the gas-phase dissociation W(vinyl)F5⁻ → WF5⁻ + C2H3 was studied in ωB97M-V//ωB97X-D3(BJ) (remark: not checked against measurements), where its 0 K dissociation energy equals 3.06 eV.
the gas-phase dissociation InMe(SH)⁺ → InMe + SH⁺ was studied in ωB97M-V//ωB97X-D3(BJ) (remark: not checked against measurements), where its 0 K dissociation energy equals 5.70 eV.
Within ωB97M-V//ωB97X-D3(BJ), the gas-phase dissociation MoSCl4⁻ → MoCl4⁻ + S (remark: not checked against measurements; unsure, as CCSD(T) disagrees) is found to have a 0 K dissociation energy of 3.80 eV.
Within ωB97M-V//ωB97X-D3(BJ), the gas-phase dissociation Mo(SiMe3)F5⁺ (rearranged) → Mo(SiMe3)F4 + F⁺ (remark: not checked against measurements) is found to have a 0 K dissociation energy of 14.83 eV.
Within ωB97M-V//ωB97X-D3(BJ), the gas-phase dissociation Ni(C2Me2)(CO)2⁺ → Ni(CO)2 + MeC≡CMe⁺ (C2Me2: 2-butyne) (remark: not checked against measurements; the double hybrid and the other functionals disagree) is found to have a 0 K dissociation energy of 3.72 eV.
the gas-phase dissociation SiCpH3⁺ → SiH3 + Cp⁺ was studied in ωB97M-V//ωB97X-D3(BJ) (remark: not checked against measurements), where its 0 K dissociation energy equals 3.18 eV.
the gas-phase fragmentation [PS₂]⁺ (rearranged structure) → S⁺ + PS was studied in ωB97M-V//ωB97X-D3(BJ) (remark: not checked against measurements), where its 0 K dissociation energy equals 5.22 eV.
the gas-phase dissociation HfMeF3⁻ → HfF3⁻ + CH3 was studied in ωB97M-V//ωB97X-D3(BJ) (remark: not checked against measurements), where its 0 K dissociation energy equals 2.33 eV.
Within ωB97M-V//ωB97X-D3(BJ), the gas-phase unimolecular decomposition of the GeBr₃I cation to GeBr₃ + I⁺ (remark: not checked against measurements) is found to have a 0 K dissociation energy of 2.92 eV.
the gas-phase dissociation SH(OiPr)⁻ → SH + OiPr⁻ was studied in ωB97M-V//ωB97X-D3(BJ) (remark: not checked against measurements), where its 0 K dissociation energy equals 1.15 eV.
Within ωB97M-V//ωB97X-D3(BJ), the gas-phase dissociation ZrF4(OMe2)⁺ (in loosely held pieces) → ZrF4⁺ + Me2O (remark: not checked against measurements) is found to have a 0 K dissociation energy of 4.36 eV.
the gas-phase dissociation AlHMe2⁺ → AlMe2 + H⁺ was studied in ωB97M-V//ωB97X-D3(BJ) (remark: not checked against measurements), where its 0 K dissociation energy equals 7.94 eV.
Within ωB97M-V//ωB97X-D3(BJ), the gas-phase dissociation InCl(OEt)⁺ → In(OEt)⁺ + Cl (remark: not checked against measurements; the ion is at best metastable) is found to have a 0 K dissociation energy of 2.69 eV.
Within ωB97M-V//ωB97X-D3(BJ), the gas-phase dissociation InCl2(OCH2CF3)⁺ → InCl2⁺ + OCH2CF3 (remark: not checked against measurements) is found to have a 0 K dissociation energy of 1.36 eV.
anion fragmentation (CuF(NH₂)⁻ → CuF + NH₂⁻, gas phase) was studied in ωB97M-V//ωB97X-D3(BJ) (remark: not checked against measurements; the double hybrid and the other functionals disagree), where its 0 K dissociation energy equals 4.28 eV.
the reaction PdH⁺(g) → Pd(g) + H⁺(g) was studied in ωB97M-V//ωB97X-D3(BJ) (remark: not checked against measurements), where its 0 K dissociation energy equals 7.05 eV.
the fragmentation of gas-phase ZrCl(OH)₂⁺ to OH⁺ and neutral ZrCl(OH) was studied in ωB97M-V//ωB97X-D3(BJ) (remark: not checked against measurements; a ground state's spin is unsure), where its 0 K dissociation energy equals 11.82 eV.
Within ωB97M-V//ωB97X-D3(BJ), the gas-phase dissociation Fe(chd)(CO)2⁻ → Fe(chd)(CO)⁻ + CO (chd: 1,3-cyclohexadiene) (remark: not checked against measurements; the double hybrid and the other functionals disagree) is found to have a 0 K dissociation energy of 1.83 eV.
the gas-phase dissociation AsMe3⁺ → AsMe2 + CH3⁺ was studied in ωB97M-V//ωB97X-D3(BJ) (remark: not checked against measurements), where its 0 K dissociation energy equals 4.52 eV.
the unimolecular decomposition NbF₅(CO)⁻ → F + NbF₄(CO)⁻ in vacuum was studied in ωB97M-V//ωB97X-D3(BJ) (remark: not checked against measurements), where its 0 K dissociation energy equals 5.21 eV.
Within ωB97M-V//ωB97X-D3(BJ), the gas-phase dissociation PH2(NHtBu)⁺ → PH2 + NHtBu⁺ (rearranged) (remark: not checked against measurements) is found to have a 0 K dissociation energy of 0.10 eV.
Within ωB97M-V//ωB97X-D3(BJ), the gas-phase dissociation SiF(OEt)⁺ → SiF⁺ + OEt (remark: not checked against measurements; a structure keeps a stray imaginary mode) is found to have a 0 K dissociation energy of 2.74 eV.
Within ωB97M-V//ωB97X-D3(BJ), the gas-phase dissociation Ir(EtCp)(C2H4)2⁻ → Ir(C2H4)2⁻ + EtCp (remark: not checked against measurements; the ion is at best metastable) is found to have a 0 K dissociation energy of 2.50 eV.
Within ωB97M-V//ωB97X-D3(BJ), the gas-phase dissociation Ni(C2H4)⁻ → Ni⁻ + C2H4 (remark: not checked against measurements; unsure, as CCSD(T) disagrees; more diffuse functions might bind the anion more) is found to have a 0 K dissociation energy of 0.13 eV.